rhombohedral Nb5Al2C3 (01-12) surface (#166) by r²SCAN+rVV10 -> specific surface energy 2.43 J/m^2
Li3Cu2W4O16 (P1) by r²SCAN+U -> formation energy -1.96 eV per atom
NaCu3O2 (Ibam) by HSE06 -> computed minimum direct energy gap 2.28 eV, mass density 5.20 g/cm³, formation energy with respect to competing phases 34 meV atom⁻¹
rhombohedral Ac2PtSe (#166) by r²SCAN+rVV10 -> shear modulus μ 28 GPa, modulus of elasticity 73 GPa
Y3SnSe2 (P-3m1) by r²SCAN, from the optical spectrum -> ωp,intra 3.34 eV
hexagonal Sc6OsBi2 (#189) by r2SCAN -> intrinsic resistivity at 300 K 272.2 micro-ohm cm
SrEr2O4 (Pnma) by r2SCAN (remark: 4f levels left out) -> computed band gap 4.33 eV
C14 TiZn2 (21-30) surface (#194) by r2SCAN -> WF 4.17 eV
monoclinic ZnSnO2 (#12) by HSE06 -> computed band gap 2.40 eV
rhombohedral ZnInPS (#160) by HSE06 -> computed band gap 1.68 eV
rhombohedral Nb3Mo3Al2 (#155) by anisotropic Eliashberg theory in PBEsol -> Tc (aniso. Eliashberg) 9.6 K
rhombohedral ZnGa4As4S (#160) by HSE06 -> Nv*K* (electrons, HSE06) 0.9, effective mass m* of electrons along the axis of smallest mass from the HSE06 hybrid functional 0.08 m₀, HSE06 conduction-band effective mass in the heavy-mass direction 0.09 m₀, smallest HSE06-calculated vertical energy difference between the electron band and the next band near the CB edge 0.24 eV, assured electron complexity factor (HSE06) 0.9, assured electron density-of-states effective mass (HSE06) 0.08 m₀